DFT results

Compound; Symmetry; Case; Functional; Remark; Result; expt.
rhombohedral Co3NiSi8; R-3m, no. 166; -1% uniaxial strain along [11-20]; DFT-LDA; -; density of electronic states g(E) within roughly 0.4 eV on either side of the Fermi level 0.280 states/eV per atom; -
rhombohedral CaF4Pb; R-3m, no. 166; -; SevenNet-l3i5 (machine-learned potential); -; "c44 36.25 GPa; Poisson's ratio from the Hill-averaged bulk and shear moduli 0.318; longitudinal sound speed in the polycrystalline material 4.374 km s⁻¹; transverse sound velocity vt of the polycrystalline aggregate 2.257 km s⁻¹; elastic Debye temperature θD 298.9 K"; -
trigonal Cu5Mo2Ti3; P3m1, no. 156; -; r²SCAN; -; formation energy per atom 0.2 eV/atom; -
Cs2CdSnBr5Cl; Amm2; at 6 GPa; GGA-PBEsol; -; "lattice parameter a 5.364 Å; b-axis lattice constant 10.65 Å; lattice constant c 10.43 Å; density 5.195 g/cm³; mean NN distance 2.804 Å; shortest bond length from Cl to its first coordination sphere 2.494 Å"; -
rhombohedral AgCl2Li; R-3m, no. 166; -; GGA-PBEsol; without LO-TO splitting; top zone-centre optical mode 275 1/cm; -
monoclinic Si; C2/m, no. 12; +1.6% biaxial strain in the (001) plane; r²SCAN; -; frequency of the lowest Γ-point optical mode (negative values denote imaginary frequencies) 104.8 1/cm; -
rhombohedral Hg2SeTe; R-3m, no. 166; -; GGA-PBEsol; -; "density of electronic states g(E) within roughly 0.2 eV on either side of the Fermi level 0.570 states/eV per atom; avg. Fermi velocity vF 6.611 10⁵ m/s"; -
orthorhombic Al3As4Ga; Amm2, no. 38; -; GGA-PBEsol; -; atomic volume 23 A^3/atom; -
rhombohedral PbSi2Sn2; R3m, no. 160; on the lattice of Sn2GeSi2; r²SCAN; -; density of electronic states g(E) within roughly 0.2 eV on either side of the Fermi level 0.101 states/eV per atom; -
HfWN; Cm; -; GGA-PBE; -; calculated bandgap energy 0.0 eV; -
orthorhombic Te2W; Pmn21, no. 31; -; PBE+D3(BJ); -; density of electronic states g(E) within roughly 0.4 eV on either side of the Fermi level 0.290 states/eV per atom; -
Ti; Fm-3m; -; GFN1-xTB (tight binding); -; compression modulus 152 GPa; Ti (P63/mmc): bulk modulus = 105.1 GPa (isothermal)
TlBiI4; Cmmm; -; GGA-PBE; -; electron band mass 0.30 mₑ; -
orthorhombic HfO4Zr; Pban, no. 50; -; GGA-PBEsol; doubtful; harmonic mean of the directional hole effective masses 1.746 mₑ; -
orthorhombic GeSi3; Fmm2, no. 42; +2% biaxial strain in the (100) plane, other dimensions held; PET-MAD-S 1.6 (machine-learned potential); -; "strain-induced change in total energy 9.521 meV atom⁻¹; mean in-plane stress σ∥ (positive = tensile) 3.344 GPa"; -
orthorhombic HfMg2O6Ti; Pmm2, no. 25; -; GGA-PBE; -; atomic volume 14 A^3/atom; -
Ag3Zn3AlSn; Pm; -; GGA-PBEsol; -; atomic volume 17 A^3/atom; -
Sb2Se3; -; freestanding sheet, +2% uniaxial strain along a shortest lattice vector; GGA-PBEsol; -; ionisation energy 5.3 eV; -
Pb2ZrSnO6; P4mm; -; DFT-LDA; -; electron band mass 0.34 mₑ; -
tetragonal CO2Ti2; I-4m2, no. 119; at 9 GPa; GLLB-SC; -; calculated minimum direct energy gap 1.633 eV; -
tetragonal NiSi2Zr; P4/mmm, no. 123; -; PET-OMat-S (machine-learned potential); -; "Hill-averaged shear modulus GH 55.10 GPa; Young's modulus E in the Hill approximation 144.8 GPa; c11 178.6 GPa; c12 114.8 GPa; c13 92.33 GPa; c33 211.0 GPa"; -
tetragonal AgInPt6; P4/mmm, no. 123; -; MACE-MPA-0 (machine-learned potential); -; "c44 76.80 GPa; Poisson's ratio from the Hill-averaged bulk and shear moduli 0.363; longitudinal sound speed in the polycrystalline material 3.785 km s⁻¹; transverse sound velocity vt of the polycrystalline aggregate 1.754 km s⁻¹; elastic Debye temperature θD 232.1 K"; -
trigonal CrS2Se2Ta; P3m1, no. 156; +1.5% biaxial strain in the (0001) plane; rev-vdW-DF2; -; atomic volume 19 A^3/atom; -
rhombohedral AlAsGaSb; R3m, no. 160; -; HSE06@PBE; -; calculated bandgap energy 1.0 eV; -